DFT results

A C-for-N substitution (C_N) (next to 3 In and 3 Sc) in ScInN₂ in C2/c (1 out of 16) was studied in HSEsol (remark: doubtful), where its total magnetic moment per cell equals 1 Bohr magnetons.
A neutral Se-on-Tl antisite in LaTlSe2 in R-3m (28-atom cell) was studied in r2SCAN, where its total magnetic moment per cell equals 3 Bohr magnetons.
Within TASK, a neutral Al vacancy in Al2S3 in I41md (40-atom cell) is found to have a total magnetic moment per cell of 1.003 Bohr magnetons and a largest local magnetic moment (spin contribution) of 0.324 Bohr magnetons.
A Co-for-Ag substitution (Co_Ag) in Ag₂Cr₂O₇ in C2/m (1 out of 6) was studied in PBEsol, where its total magnetic moment per cell equals 2 Bohr magnetons and its largest local magnetic moment (spin contribution) equals 1.762 Bohr magnetons.
Within SOGGA, a C-for-O substitution (C_O) in gamma-Mg₂GeO₄ (1 out of 32) is found to have a total magnetic moment per cell of 1.999 Bohr magnetons and a largest local magnetic moment (spin contribution) of 0.805 Bohr magnetons.
V substituting for Mo in Zr2MoCu in Fm-3m (1 in 8) was studied in HISS (remark: doubtful), where its total magnetic moment per cell equals 3.026 Bohr magnetons.
Within MS-PBEl, a neutral P monovacancy (V_P) in Ag₃PSe₄ in P4̄3n (32-atom supercell) (remark: doubtful: the moment doesn't fit the electron count, so bands are partly filled on this k-mesh) is found to have a total magnetic moment per cell of 2.409 Bohr magnetons and a largest local magnetic moment (spin contribution) of 0.279 Bohr magnetons.
Within PBEsol, Dy substituting for Lu in scheelite-type LuVO4 in I41/a (1 in 4) is found to have a total magnetic moment per cell of 5 Bohr magnetons and a largest local magnetic moment (spin contribution) of 4.873 Bohr magnetons.
Within r2SCAN, Ir substituting for Ta in wolframite-type ScTaO4 in P2/c (25% Ir) is found to have a total magnetic moment per cell of 2 Bohr magnetons.
Within MGGAC, a Cr-for-Se substitution (Cr_Se) (site 2 of 2) in 3R-InSe (1 out of 14) is found to have a total magnetic moment per cell of 4 Bohr magnetons and a largest local magnetic moment (spin contribution) of 4.101 Bohr magnetons.
Within AM05, a Pb-for-Sb substitution (Pb_Sb) (6-fold site) in LaSb₅O₁₂ in R3̄m (1 out of 10) is found to have a total magnetic moment per cell of 0.964 Bohr magnetons and a largest local magnetic moment (spin contribution) of 0.074 Bohr magnetons.
Within r²SCAN+rVV10, an In-for-Sn substitution (In_Sn) (site 2 of 2) in Ca₉Sn₃O₂ in P3̄m1 (1 out of 6) is found to have a total magnetic moment per cell of 1 Bohr magnetons and a largest local magnetic moment (spin contribution) of 0.084 Bohr magnetons.
Within PBEsol, a Mo-for-Ga substitution (Mo_Ga) in delafossite CuGaO₂ in R3̄m (14.3% Mo doping) is found to have a total magnetic moment per cell of 3 Bohr magnetons.
Within HSE06, a neutral As monovacancy (V_As) (site 1 of 2) in Ga₃NPAs in P3m1 (36-atom supercell) (remark: doubtful) is found to have a total magnetic moment per cell of 1 Bohr magnetons.
Within r2SCAN, neutral interstitial H (Hᵢ) in SrSnO₃ in P2₁/m (30-atom supercell) is found to have a total magnetic moment per cell of 1 Bohr magnetons and a largest local magnetic moment (spin contribution) of 0.185 Bohr magnetons.
Within PBEsol, a neutral Mg-on-Zr antisite defect (Mg_Zr) in MgZrRhIn in F4̄3m (32-atom supercell) (remark: doubtful: the moment doesn't fit the electron count, so bands are partly filled on this k-mesh) is found to have a total magnetic moment per cell of 0.562 Bohr magnetons and a largest local magnetic moment (spin contribution) of 0.032 Bohr magnetons.
Within r²SCAN+D3(BJ)-ATM, a B-for-Ge substitution (B_Ge) in Sr₃GeO₅ in I4/mcm (1 out of 4) is found to have a total magnetic moment per cell of 1 Bohr magnetons and a largest local magnetic moment (spin contribution) of 0.168 Bohr magnetons.
Within rev-vdW-DF2+U, a Co-for-Cu substitution (Co_Cu) in wurtzite-stannite Cu₂ZnGeS₄ in Pmn2₁ (25% Co doping) is found to have a total magnetic moment per cell of 2 Bohr magnetons and a largest local magnetic moment (spin contribution) of 1.900 Bohr magnetons.
A Ti-for-La substitution (Ti_La) in LaCN₂F in Cmcm (1 out of 6) was studied in PBEsol, where its total magnetic moment per cell equals 1 Bohr magnetons and its largest local magnetic moment (spin contribution) equals 0.804 Bohr magnetons.
Neutral interstitial Pb (Pbᵢ) in RuCoPbO₆ in P312 (27-atom supercell) was studied in HSE12s, where its total magnetic moment per cell equals 7.001 Bohr magnetons and its largest local magnetic moment (spin contribution) equals 1.711 Bohr magnetons.
Within PBEsol, a Mn-for-Ni substitution (Mn_Ni) in wolframite-type NiMoO₄ in P2/c (1 out of 4) (remark: not the ground state; doubtful: the moment doesn't fit the electron count, so bands are partly filled on this k-mesh) is found to have a total magnetic moment per cell of 9.25 Bohr magnetons and a largest local magnetic moment (spin contribution) of 3.178 Bohr magnetons.
Within r2SCAN, a Ge-for-In substitution (Ge_In) (site 2 of 2) in In₂GaAl₃P₆ in Pm (1 out of 4) (remark: doubtful) is found to have a total magnetic moment per cell of 0.111 Bohr magnetons and a largest local magnetic moment (spin contribution) of 0.019 Bohr magnetons.
Within PBEsol+D3, a neutral Cd monovacancy (V_Cd) (site 2 of 3) in Cd₅HgTe₆ in R3 (24-atom supercell) (remark: doubtful: the moment doesn't fit the electron count, so bands are partly filled on this k-mesh) is found to have a total magnetic moment per cell of 1.095 Bohr magnetons and a largest local magnetic moment (spin contribution) of 0.088 Bohr magnetons.
Within r²SCAN+rVV10, a neutral B monovacancy (V_B) in Na₂B₂Se₇ in P1̄ (44-atom supercell) is found to have a total magnetic moment per cell of 1 Bohr magnetons and a largest local magnetic moment (spin contribution) of 0.319 Bohr magnetons.